Simulation summary

crystal & symmetry & functional & result \\
\hline
TlAgMn$_{2}$Br$_{8}$ & P$\bar{3}$, no. 147 & r2SCAN+U+rVV10 & site moments (Ag) -0.37 μB; site moments (Mn) 4.26 μB \\
KAgPuCl$_{5}$ & C2/c, no. 15 & r2SCAN+rVV10 shifted to the HSE06 gap & onset of direct absorption at 1 per μm 3.52 eV; computed onset above band gap 0.03 eV; onset of direct absorption at 10 per μm 5.98 eV; direct absorption at 589 nm 0.00 per μm; efficiency of an ideal solar cell 0.5 μm thick by direct absorption 0.9 % \\
Hf$_{6}$CrBi$_{2}$ & P$\bar{6}$2m, no. 189 & r2SCAN & volume 21.9 Å³ per atom \\
Rb$_{3}$Ac$_{2}$NpSe$_{6}$ & C2/m, no. 12 & r2SCAN+rVV10 & volume 34.6 Å³ per atom \\
Na$_{3}$Sr$_{2}$YbBi$_{3}$ & Amm2, no. 38 & r2SCAN+rVV10 & colour CIELAB (L*) 70; colour CIELAB (a*) -2; colour CIELAB (b*) -4; colour CIELAB (C*) 5 \\
Pt$_{2}$Ag$_{4}$Au$_{3}$ & C2/m, no. 12 & r2SCAN & interband ε2 (3 eV) 9.5; interband ε2 (5 eV) 5.0 \\
LaHfTa3O11 & C2 & r2SCAN & mean Bader basin volume (La) 19.0 Å³; mean Bader basin volume (Hf) 9.7 Å³; mean Bader basin volume (Ta) 9.0 Å³; mean Bader basin volume (O) 13.7 Å³ \\
BiGaTeO$_{6}$ & P312, no. 149 & r2SCAN shifted to the HSE06 gap & onset of direct absorption at 1 per μm 3.78 eV; computed onset above band gap 0.20 eV; onset of direct absorption at 10 per μm 4.29 eV; direct absorption at 589 nm 0.00 per μm; efficiency of an ideal solar cell 0.5 μm thick by direct absorption 0.3 % \\